DFT results

* Sn4SSe3 [R-3m], -3.6% uniaxial strain along [1-100]: HSE06 volume 26 Å³/atom
* B3 CaO: LDA calculated band gap 3.1 eV; vs expt.: CaO (rocksalt, Fm-3m): band gap = 6.9 eV
* TiWCAs [P-6m2]: PET-OMat-S (machine-learned potential) volume 13 Å³/atom
* Cu$_{4}$MgP$_{2}$ [P4$_{2}$/mnm, No. 136]: r2SCAN+D3(BJ) volume 13 Å³/atom
* LiAuCaGe$_{2}$ [I$\bar{4}$m2, No. 119]: HSE06 volume 19 Å³/atom
* Cd$_{3}$MgS$_{2}$Te$_{2}$ [Amm2, No. 38]: HSE06 calculated band gap 1.6 eV
* Al$_{2}$BP$_{3}$ [P3m1, No. 156], +2% strain applied along the [0001] axis: PET-OMat-S (machine-learned potential) energy relative to the unstrained cell 4.205 meV/atom, uniaxial stress, positive in tension 3.835 GPa
* TaVGe$_{4}$ [P$\bar{1}$, No. 2]: LDA density of states within about 0.4 eV of the Fermi level 0.396 states/eV per atom
* Al$_{2}$PAs [R$\bar{3}$m, No. 166]: GFN1-xTB (tight binding) shear modulus (Hill average) 37.57 GPa, Young's modulus (Hill average) 98.64 GPa, elastic constant C11 134.7 GPa, elastic constant C12 59.27 GPa, elastic constant C13 69.94 GPa, elastic constant C33 122.9 GPa
* CdZn4Se4Te [R3m], -0.8% biaxial strain in the (11-20) plane: r2SCAN lattice constant a 4.096 Å, lattice constant c 50.71 Å, density 5.488 g/cm³, mean distance to the nearest neighbour 2.485 Å, shortest distance from Te to its first shell of neighbours 2.615 Å, longest distance from Te to its first shell of neighbours 2.731 Å
* CuSiSbS [R3m]: HSE06 calculated band gap 1.0 eV
* AlSc$_{2}$YN$_{4}$ [R$\bar{3}$m, No. 166], (10$\bar{1}$0) biaxial strain, ε = -1.6%: r2SCAN+D3(BJ)-ATM volume 11 Å³/atom
* ScSb$_{3}$Ga$_{4}$O$_{12}$ [P2, No. 3]: MACE-MPA-0+D3(BJ) (machine-learned potential) highest zone-centre vibration of the computed cell 699.5 cm⁻¹
* Cu$_{3}$Sr [R$\bar{3}$m, No. 166]: LDA volume 19 Å³/atom
* AlGaSeS [P3m1, No. 156]: DD-r2SCANH calculated smallest direct gap 3.151 eV
* ZnMg$_{3}$Si$_{2}$O$_{8}$ [R$\bar{3}$m, No. 166]: rigid-ion Morse (force field) elastic constant C44 95.85 GPa, Poisson's ratio (Hill average) 0.271, longitudinal speed of sound in a polycrystal 8.957 km/s, transverse speed of sound in a polycrystal 5.024 km/s, elastic Debye temperature 783.2 K